DFT results

According to DFT-HSE06, the Co interstitial in fluorite ceria (remark: further charges may be stable) has a PL band width W(300 K) for electron capture by the +3 state of 0.68 eV.

According to r2SCAN with HSE06 band edges, Si on the vanadium site in gallium vanadate in C2/m, no. 12 has a PL band width W(300 K) for electron capture by the 0 state of 0.64 eV.

According to r2SCAN with HSE06 band edges, Si on the B site in K2Zr(BO3)2 in R-3m, no. 166 (remark: further charges may be stable) has an emission linewidth at 300 K for hole capture by the -1 charge state of 0.95 eV.

According to DD-RSH-CAM, La on the Ga site in wurtzite gallium nitride has a PL band width W(300 K) for electron capture by the +1 state of 0.51 eV.

At the r2SCAN with HSE06 band edges level, Al on Si's site in CaGeSiO5 in C2/c (remark: further charges may be stable) shows a PL band width W(300 K) for electron capture by the 0 state of 0.77 eV.

According to r2SCAN with HSE06 band edges, a N vacancy in Mg2TaN3 in C2/m, no. 12 (Wyckoff 8j, x = 0.25, y = 0.17, z = 0.27) (remark: further charges may be stable) has an emission linewidth at 300 K for hole capture by the +2 charge state of 0.48 eV.

According to DFT-HSE06, Cu on the Y site in YAG (YAG) has an emission linewidth at 300 K for hole capture by the -2 charge state of 0.74 eV.

At the DFT-HSE06 level, the Ni interstitial in 2H-molybdenum disulfide (remark: further charges may be stable) shows a PL band width W(300 K) for electron capture by the +1 state of 0.23 eV.

At the r2SCAN+rVV10 with HSE06 band edges level, As on the Ge site in germanium disulfide in P42/nmc, no. 137 shows a PL band width W(300 K) for electron capture by the +1 state of 0.45 eV.

According to r2SCAN with HSE06 band edges, C on the N site in Ca3AlN3 in P21/c, no. 14 (Wyck. 4e, frac. coords [0.26, 0.62, 0.53]) has a PL band width W(300 K) for electron capture by the 0 state of 0.47 eV.

According to DFT-HSE06, Zr on the Al site in sapphire (alumina) has an emission linewidth at 300 K for hole capture by the 0 charge state of 0.79 eV.

According to r2SCAN with HSE06 band edges, Li on Zn's site in Mg2Zn3SeS4 in I-4m2 (site 4e at 0 0 0.41) has a PL band width W(300 K) for electron capture by the 0 state of 0.41 eV.